Calculations on a Te-vacancy complex in Si (net spin 2 μB at charge 0 and 1 μB at charge -1) with DD-r2SCAN (remark: the spin is unsure; from an extrapolated curve; such barriers missed their lab check, and real ones can be far lower) yield a classical capture barrier from the configuration-coordinate curves (electron capture at charge 0) of 0.00 eV and a classical capture barrier from the configuration-coordinate curves (hole capture at charge -1) of 1.19 eV.

With DD-r2SCAN, we obtain for Rh at the Hf position in monoclinic HfO2 (space group P2_1/c) (net spin 1 μB at charge 0 and 0 μB at charge -1) (remark: the host also self-traps holes; from an extrapolated curve; such barriers missed their lab check, and real ones can be far lower) a classical capture barrier from the configuration-coordinate curves (hole capture at charge -1) of 0.66 eV.

With DD-r2SCAN, we obtain for Nb at the Ga position in GaN (net spin 0 μB at charge +2 and 1 μB at charge +1) (remark: from an extrapolated curve; such barriers missed their lab check, and real ones can be far lower) a classical capture barrier from the configuration-coordinate curves (electron capture at charge +2) of 0.09 eV.

With DD-r2SCAN, we obtain for a Si monovacancy in low quartz (SiO2) (net spin 0 μB at charge 0 and 1 μB at charge -1, in a metastable form at charge -1) (remark: a lower electronic state was found; one charge is never the lowest (negative U); one vibration describes it poorly; from an extrapolated curve; such barriers missed their lab check, and real ones can be far lower) a classical capture barrier from the configuration-coordinate curves (electron capture at charge 0) of 0.01 eV, a Marcus capture barrier (electron capture at charge 0) of 0.00 eV and a Marcus capture barrier (hole capture at charge -1) of 0.07 eV.

Calculations on Be at the In position in c-In2O3 (on the In site with 6 O neighbours at a mean 2.19 Å, net spin 1 μB at charge 0 and 0 μB at charge -1) with HSE06 (remark: the same atoms are lower as another defect; the carrier changes its orbital on the way; the host also self-traps holes; from an extrapolated curve; such barriers missed their lab check, and real ones can be far lower) yield a classical capture barrier from the configuration-coordinate curves (hole capture at charge -1) of 0.01 eV.

Calculations on the complex formed by a Si-on-N antisite defect and a N monovacancy in beta-Si3N4 (on the N site with 3 Si neighbours at a mean 1.73 Å and the N site with 3 Si neighbours at a mean 1.74 Å, net spin 0 μB at charge +2 and 1 μB at charge +1, in a metastable form at charge +2) with r2SCAN (remark: from an extrapolated curve; such barriers missed their lab check, and real ones can be far lower) yield a classical capture barrier from the configuration-coordinate curves (electron capture at charge +2) of 2.15 eV.

With HISS, we obtain for Os at the Zr position in monoclinic ZrO2 (space group P2_1/c) (net spin 0 μB at charge -2 and 1 μB at charge -3, in a metastable form at charge -2) (remark: a lower electronic state was found; one charge is never the lowest (negative U); one vibration describes it poorly; such barriers missed their lab check, and real ones can be far lower) a classical capture barrier from the configuration-coordinate curves (electron capture at charge -2) of 1.67 eV.

Calculations on Ge on N's site in wurtzite AlN (space group P63mc) (net spin 3 μB at charge +2 and 2 μB at charge +1) with HSE06 (remark: such barriers missed their lab check, and real ones can be far lower) yield a classical capture barrier from the configuration-coordinate curves (hole capture at charge +1) of 0.44 eV and a Marcus capture barrier (hole capture at charge +1) of 0.36 eV.

With HSE06, we obtain for Mn on La's site in hexagonal La2O3 (space group P-3m1) (net spin 4 μB at charge 0 and 5 μB at charge -1) (remark: a lower electronic state was found; the carrier changes its orbital on the way; one vibration describes it poorly; from an extrapolated curve; such barriers missed their lab check, and real ones can be far lower) a classical capture barrier from the configuration-coordinate curves (electron capture at charge 0) of 0.06 eV.

With r2SCAN, we obtain for a C interstitial in monoclinic Ga2O3 (net spin 1 μB at charge +1 and 0 μB at charge 0, in a metastable form at charge +1) (remark: one charge is never the lowest (negative U); the host also self-traps holes; from an extrapolated curve; such barriers missed their lab check, and real ones can be far lower) a classical capture barrier from the configuration-coordinate curves (hole capture at charge 0) of 0.27 eV.

Calculations on a Si monovacancy in HfSiO4 (space group I4_1/amd) (net spin 4 μB at charge +2 and 3 μB at charge +1, in a metastable form at charge +1) with HISS (remark: the same atoms are lower as another defect; such barriers missed their lab check, and real ones can be far lower) yield a classical capture barrier from the configuration-coordinate curves (hole capture at charge +1) of 0.02 eV and a Marcus capture barrier (hole capture at charge +1) of 0.02 eV.

Calculations on a Zr monovacancy in ordered Hf0.5Zr0.5O2 (space group Pc) (net spin 0 μB at charge 0 and 1 μB at charge -1) with HISS (remark: the same atoms are lower as another defect; a lower electronic state was found; one vibration describes it poorly; from an extrapolated curve; such barriers missed their lab check, and real ones can be far lower) yield a classical capture barrier from the configuration-coordinate curves (electron capture at charge 0) of 0.05 eV and a Marcus capture barrier (electron capture at charge 0) of 0.01 eV.

Calculations on S at the O position in MgO (net spin 0 μB at charge +4 and 1 μB at charge +3) with HSE06 (remark: one charge is never the lowest (negative U); an unsure charge correction; the carrier changes its orbital on the way; one vibration describes it poorly; such barriers missed their lab check, and real ones can be far lower) yield a classical capture barrier from the configuration-coordinate curves (hole capture at charge +3) of 0.71 eV.

With HISS, we obtain for an Ir interstitial in α-Al2O3 (net spin 0 μB at charge -1 and 1 μB at charge -2) (remark: the same atoms are lower as another defect; one vibration describes it poorly; such barriers missed their lab check, and real ones can be far lower) a classical capture barrier from the configuration-coordinate curves (electron capture at charge -1) of 0.35 eV.

With HSE06, we obtain for an O monovacancy in cubic Y2O3 (space group Ia-3) (net spin 0 μB at charge +2 and 1 μB at charge +1) (remark: the host also self-traps holes; such barriers missed their lab check, and real ones can be far lower) a classical capture barrier from the configuration-coordinate curves (hole capture at charge +1) of 1.19 eV and a Marcus capture barrier (hole capture at charge +1) of 0.99 eV.

Calculations on Y at the Si position in zinc-blende Si0.5Ge0.5 (space group F-43m) (an ordered alloy, net spin 1 μB at charge 0 and 0 μB at charge -1) with HISS (remark: from an extrapolated curve; such barriers missed their lab check, and real ones can be far lower) yield a classical capture barrier from the configuration-coordinate curves (hole capture at charge -1) of 0.24 eV.

With HISS, we obtain for interstitial Ta in 4H-SiC (space group P63mc) (net spin 0 μB at charge +3 and 1 μB at charge +2) (remark: from an extrapolated curve; such barriers missed their lab check, and real ones can be far lower) a classical capture barrier from the configuration-coordinate curves (electron capture at charge +3) of 1.80 eV.

Calculations on Ni at the Ga position in GaAs (net spin 3 μB at charge 0 and 2 μB at charge -1) with DD-r2SCAN (remark: from an extrapolated curve; such barriers missed their lab check, and real ones can be far lower) yield a classical capture barrier from the configuration-coordinate curves (electron capture at charge 0) of 1.46 eV and a classical capture barrier from the configuration-coordinate curves (hole capture at charge -1) of 0.03 eV.

Calculations on Sn on Ga's site next to interstitial H in InGaZnO4 (space group P2/m) (with its cations ordered, net spin 1 μB at charge +1 and 0 μB at charge 0, in a metastable form at charge +1) with r2SCAN (remark: one charge is never the lowest (negative U); the pair isn't bound at some charges; the carrier changes its orbital on the way; from an extrapolated curve; such barriers missed their lab check, and real ones can be far lower) yield a classical capture barrier from the configuration-coordinate curves (hole capture at charge 0) of 0.06 eV.